## amorphous In74Zn26 oxide
r²SCAN+rVV10 results
remark: a learned potential made the glass
mass density: 6.61 g/cm^3

## ZnO-SnO2-In2O3 glass (molar ratio 74.9:22.6:2.6)
r²SCAN+rVV10 results
remark: a learned potential made the glass
isochoric specific heat capacity from harmonic phonons at 500 K: 0.513 kJ/(kg K)
isochoric specific heat capacity from harmonic phonons at 600 K: 0.527 kJ/(kg K)